Computed values

| compound | space group | system | method | remark | result |
|---|---|---|---|---|---|
| cubic gallium(III) arsenide | - | phosphorus substituting for gallium (P_Ga), charge +1, spin 1/2, about C3v symmetry, nucleus: As with 4 Ga at 2.45 Å, 7.99 Å from the atom with the most spin, mean of 6 alike | PBEsol on HSE06 geometries | - | local spin population from Voronoi analysis 0.004 electrons |
| ZrO₂ doped with 12.5% Ta (cation-site basis) in the polar orthorhombic Pca2_1 phase, with 3.12% cation vacancies (cation-site basis) as charge compensation | - | 0 GPa, Zr₂₇Ta₄O₆₄ quasirandom supercell, single configuration, single domain, 1-axis on the long axis, 3-axis on the polarization vector as defined from cubic fluorite | r²SCAN | not checked against measurements | stiffness tensor element c11 321 GPa; stiffness tensor element c22 362 GPa; stiffness tensor element c33 352 GPa; stiffness tensor element c23 115 GPa; stiffness tensor element c13 91 GPa; stiffness tensor element c12 121 GPa |
| polar orthorhombic (Pca21) Hf0.5Zr0.5O2 with Ca on 6.25% of the cation sites and compensating vacancies on 3.12% of the O sites | - | (001) film at 0% biaxial strain, one quasi-random Hf15Zr15Ca2O62 cell, single domain, axis 1 the long one and 3 along the polarization as counted from fluorite | LDA | not checked against measurements | piezoelectric constant e33 -1.30 C/m2; piezoelectric constant e31 -0.46 C/m2; piezoelectric constant e32 -1.46 C/m2; piezoelectric constant e15 -0.04 C/m2; piezoelectric constant e24 0.67 C/m2 |
| amorphous InGaZnO4 with 6.9 OH per nm² | - | Al atom (bonded to 3 C, and to O of the surface) of intact adsorbed AlMe3, coverage 0.86 per nm² | PBEsol ΔSCF on r²SCAN+rVV10 geometries | its lab check passed, but had no case like this; one small patch, and a learned potential made the glass; the surface is metastable, as it has a lower form; its calibration, in a metal, may not carry over; at best metastable, as a reacted form is lower | EB(Al 2p3/2) (adsorbate-free surface E_vac = 0, calibrated to one experimental line) 76.90 eV |
| gas-phase reaction SnBr4 + NH3 → SnBr3(NH2) + HBr | - | - | ωB97M-V//PBE0-D3(BJ) | not checked against measurements; the saddle lies below the separated products; the barrier from the reactants' complex may be much higher | single-step enthalpy barrier at 298 K from separated reactants 73.7 kJ mol⁻¹; Δ‡G (one step, 298 K, 1 bar, from separated reactants) 112 kJ mol⁻¹; Δ‡G (one step, 500 K, 1 bar, from separated reactants) 140 kJ mol⁻¹; Δ‡G (one step, 700 K, 1 bar, from separated reactants) 167 kJ mol⁻¹ |
| SiClI₃(ads) → SiI₃(ads) + Cl(ads) on Si-terminated tetragonal MoSi₂(112) | - | - | harmonic transition-state theory on rev-vdW-DF2 | this method missed its lab check on barriers; an adsorbate has partly split; the barrier may be far too high, as the path may not begin at the reactant's lowest pose; DFT didn't follow the whole path; an earlier saddle may be higher | decadic logarithm of the forward rate coefficient in s⁻¹ at 200 °C 3.0; decadic logarithm of the forward rate coefficient in s⁻¹ at 300 °C 4.6; decadic logarithm of the forward rate coefficient in s⁻¹ at 400 °C 5.7 |
| substitutional Cu atom in the top layer of W(100) | - | - | RPBE on rescaled rev-vdW-DF2 geometries | the same calculation in rev-vdW-DF2 missed its lab check on pure metals; a whole plane shifted sideways, so it may depend on the slab's size | reaction energy ΔE for host + Cu(s) → Cu-substituted host + W(s) -0.50 eV; energy of the impurity at this site relative to the same kind of site 4.6 Å deep (negative means more stable here) -2.13 eV |
| the reaction AlH(CH3)Cl* → AlHCl* + CH3* on Al/Rh-terminated RhAl(110) | - | - | harmonic transition-state theory on rev-vdW-DF2 | this method missed its lab check on barriers | decadic logarithm of the forward rate coefficient in s⁻¹ at 200 °C 5.7; decadic logarithm of the forward rate coefficient in s⁻¹ at 300 °C 6.9; decadic logarithm of the forward rate coefficient in s⁻¹ at 400 °C 7.7; log10 of the reactive sticking coefficient at 300 °C 0.0 |
| amorphous mixed oxide of indium, gallium and zinc in the atomic proportions 1:1:4 | - | O atom (neighbours Ga at 1.82 Å (which has 3 O), Ga at 1.89 Å (4 O), Zn at 2.03 Å (5 O); 2.74 Å from the defect) at an O vacancy (charge +1; the missing O was bonded to 1 In, 1 Ga and 1 Zn; nearest metals Ga at 1.7 Å, In at 2.1 Å, Zn at 2.4 Å, In at 3.5 Å and In at 3.5 Å) | LAK on r²SCAN geometries | a learned potential made the glass; it may ionize in a larger cell; this form is never the stable one in HSE06 | Ns↑ − Ns↓ in the atom's PAW sphere 0.010 electrons; spin-up minus spin-down p occupancy of the atom's PAW sphere 0.058 electrons |
| Hf₀.₅Zr₀.₅O₂ with the monoclinic P21/c structure, Nd acceptors on 12.5% of the cation sublattice, O-site vacancies (3.12%) providing charge compensation | - | σ = 0, single SQS configuration, Hf₁₄Zr₁₄Nd₄O₆₂ | r²SCAN+rVV10 | - | O effective coordination number 3.3; average bond length of O 2.144 angstrom |
| thermal ALD of Mo on Mo(110) from MoO2(acac)2, then O2, then CH3OH | - | doses: 10 Pa for 2 s then 100 Pa for 10 s then 100 Pa for 10 s, with 5 s purges, acac: acetylacetonate | a mean-field microkinetic model on RPBE//rev-vdW-DF2 (worse than guessing on published processes) | this model missed its lab check; the model has no sink for the precursor's carbon, so any that stays limits growth; saturation is unsure, as dense layers rebuild the surface; no growth of Mo, with solid C favoured; that may be false, as this functional puts deposition too far uphill | net Mo atom uptake per ALD cycle at 100 °C 0.00 atoms/nm²; net Mo atom uptake per ALD cycle at 200 °C 0.00 atoms/nm² |
| AlHCl(ads) → AlH(ads) + Cl(ads) on Al-terminated γ-TiAl(110) | - | - | harmonic transition-state theory on rev-vdW-DF2 | this method missed its lab check on barriers | decadic logarithm of the forward rate coefficient in s⁻¹ at 200 °C 10.3; decadic logarithm of the forward rate coefficient in s⁻¹ at 300 °C 10.7; decadic logarithm of the forward rate coefficient in s⁻¹ at 400 °C 11.1; log10 of the reverse rate constant in s⁻¹ at 300 °C, per site at unit coverages 11.7 |
| gaseous Ni(CO)2(PMe3)⁺ | - | doublet, cation of: dicarbonyl(trimethylphosphine)nickel | ωB97X-D3(BJ) | - | net atomic charge of nickel in the Hirshfeld scheme 0.13 e; lowest Hirshfeld charge on any carbonyl ligand 0.18 e; highest q_Hirshfeld among the carbonyl ligands 0.21 e; Hirshfeld charge on the trimethylphosphine ligand 0.49 e; Hirshfeld spin density on Ni 0.90; lowest net spin Nα − Nβ on one CO ligand (Hirshfeld partitioning) 0.02 |
| Cl-exchanged Si(111):H (one H per top Si atom) with 7.8 H per nm² converted to Cl | - | reaction H(surface) + 1/2 Cl2(g) → Cl(surface) + 1/2 H2(g), surface area of 1.15 nm² per cell | HSE06//r²SCAN+rVV10 | r2SCAN+rVV10 missed its lab check on metals | cumulative average reaction energy up to this coverage, starting from zero -1.55 eV |
| gas-phase abstraction Ru(C6H6)(chd) + Cl → Ru(cyclo[CH2CHCHCHCHCH])(C6H6) + HCl | - | chd: 1,3-cyclohexadiene | ωB97X-D3(BJ) | - | Hirshfeld partial charge on the Ru atom of the first product 0.29 e; Cl–H internuclear separation for the new bond in the second-listed product 1.28 angstrom; Mayer bond order of the new Cl-H bond in the second product 0.99; Hirshfeld atomic charge of Cl in the second reaction product -0.13 e |
| hydrogenated amorphous silicon carbonitride (SiCN:H) with 39% H (modelled as Si36N22C28H54) | - | reaction Si-CH3 + HF → Si-F + CH4 of one molecule with one Si-CH3 bond, at one 1.87 Å bond picked for a low transition state, with the attacked Si bonded to 2 N and 2 C, and the leaving C to 3 H and 1 Si at angles of 110°, 111° and 113° to the bond | r²SCAN+rVV10 | this method missed its lab check on reaction energies; the glass is a bond-switching model | ΔGr (byproduct removed to the gas phase, T = 25 °C, pi = 1 bar for every gas) -1.59 eV; ΔGr (byproduct removed to the gas phase, T = 400 °C, pi = 1 bar for every gas) -1.55 eV; ΔGr (byproduct removed to the gas phase, T = 900 °C, pi = 1 bar for every gas) -1.45 eV |
| anatase TiO2 with 1 Nd for Ti and 1 F for O in 8 formula units | - | lowest arrangement found, stress-free, space group Cm, the ideal anatase cell's axes a ≤ b | PBEsol on r²SCAN+rVV10 geometries | not checked against measurements; its symmetry isn't settled | average BEC of Ti along a 5.94 e; average Born effective charge of Ti along the b axis 6.40 e; mean cc component of the Born effective charge tensor of Ti 5.51 e; average BEC of Nd along a 3.58 e; average Born effective charge of Nd along the b axis 4.31 e; mean cc component of the Born effective charge tensor of Nd 4.50 e |
| quartz (silicon dioxide) | P3₂21 | nitrogen-germanium pair (N_O–Ge_Si), defect charge 0, C1 point symmetry | PBEsol at r²SCAN's lattice | - | N-Si bond distance at the defect site 1.722 angstrom |
| (111)-oriented bixbyite Y₂O₃ hydroxylated to 3.1 bridging OH per nm² and then covered with 3.1 adsorbed HF per nm² | - | reaction HF(g) → HF(surface, split or whole), surface area of 1.94 nm² per cell | r²SCAN+rVV10 | not checked against measurements; a rebuilt layer, which a real surface needn't reach | cumulative average reaction energy up to this coverage, starting from zero -2.39 eV; average ΔE of reaction over the coverage range from 2.1 per nm² to the present coverage -2.23 eV |
| the reaction cyclo[CCCHCHCHCH]* → cyclo[CCCCHCHCH]* + H* on Ir(111) | - | - | harmonic transition-state theory on optB88-vdW//rev-vdW-DF2 | the same calculation in rev-vdW-DF2 missed its lab check on barriers | decadic logarithm of the forward rate coefficient in s⁻¹ at 200 °C 1.6; decadic logarithm of the forward rate coefficient in s⁻¹ at 300 °C 3.6; decadic logarithm of the forward rate coefficient in s⁻¹ at 400 °C 5.0; log10 of the reverse rate constant in s⁻¹ at 300 °C, per site at unit coverages 8.4 |
| amorphous-phase AlN | - | one Ar atom, at the bottleneck of one cell, in a ring of 5 Al and 5 N atoms, centered 1.44 Å from the nearest atom of the unperturbed glass, shortest contact Ar–Al 2.21 Å | rev-vdW-DF2 on r²SCAN+rVV10 geometries | not checked against measurements; a learned potential made the glass; bonds of the glass change; a lower path may be missing | overall permeation barrier along the optimal minimum-energy path (MEP) through the glass, referenced to the isolated gas species 8.24 eV; energy barrier for diffusion along the easiest path through the glass (highest point minus lowest-energy site) 4.84 eV |
| the gas-phase reaction BCl3 + HF → BFCl2 + HCl | - | - | CCSD(T)//PBE0-D3(BJ) | - | reaction enthalpy change, ΔH_rxn (298 K) -58.9 kJ mol⁻¹ |
| reaction TiCp2* + H* → Ti(Cp)* + CpH* on N/Ti-terminated TiN(100) | - | - | harmonic transition-state theory on optB88-vdW//rev-vdW-DF2 | the same calculation in rev-vdW-DF2 missed its lab check on barriers; the saddle is only one stage's, and another may be higher; DFT didn't follow the whole path | base-10 logarithm of the per-site forward rate constant in s⁻¹ at 200 °C and unit coverages 1.8; base-10 logarithm of the per-site forward rate constant in s⁻¹ at 300 °C and unit coverages 3.7; base-10 logarithm of the per-site forward rate constant in s⁻¹ at 400 °C and unit coverages 5.1; log10 of the reverse rate constant in s⁻¹ at 300 °C, per site at unit coverages 8.4 |
| bare tetragonal W2N(001), of the β-Mo2N type | - | reaction SiMe3(NMe2) → SiMe3* + NMe2* (SiMe3(NMe2) = (dimethylamino)trimethylsilane), 1.46 nm² supercell, gas pressure 10 Pa | transition-state theory on rev-vdW-DF2//r²SCAN+rVV10 | this method missed its lab check on sticking probabilities; a lower path may exist; a structure isn't fully relaxed; its electronic state is in doubt; the product can fall back, so it assumes a further step that takes 1 s; the slab has a lower form; with estimated vibrations | log10(net TOF / s⁻¹) at 150 °C, without competing reactions 0.3; log10(net TOF / s⁻¹) at 250 °C, without competing reactions -2.5; log10(net TOF / s⁻¹) at 350 °C, without competing reactions -4.9; log10(net TOF / s⁻¹) at 450 °C, without competing reactions -6.5 |